- GeSi5 (I-4m2, no. 119), -2% uniaxial deformation along [110]: r2SCAN average lateral strain 0.555 %
- ordered Hg0.4Zn0.6S (R3m, no. 160), +1% uniaxial deformation along [11-20]: HSE06 average lateral strain -0.317 %
- InGa5B2Sb8 (R3m, no. 160), -2% uniaxial deformation along [11-20]: r2SCAN average lateral strain 0.440 %
- PbTa2O6 (P4/mmm, no. 123), +2.25% uniaxial deformation along [001]: r2SCAN average lateral strain -0.572 %
- FePdPt2 (P4/mmm, no. 123), -1.5% uniaxial deformation along [110]: r2SCAN average lateral strain 0.487 %
- In2Ga2PSb3 (P3m1, no. 156), -1.6% uniaxial deformation along [0001]: r2SCAN average lateral strain 0.355 %
- MgHgSn2P4 (I-4, no. 82), -1.6% uniaxial deformation along [001]: HSE06 average lateral strain 0.582 %
- 1T-SnSe2, +4.5% uniaxial deformation along [11-20]: r²SCAN+D3(BJ) average lateral strain -1.380 %